Calculated properties

1. Sr3PbSeS3 [#123]: G₀W₀@r²SCAN hole complexity factor (G0W0) 9.5, G0W0 hole effective mass along the lightest direction 0.11 m0, assured hole Fermi-surface complexity factor N_v*K* at the G₀W₀ level 9.5, assured G0W0 hole DOS effective mass 0.76 m0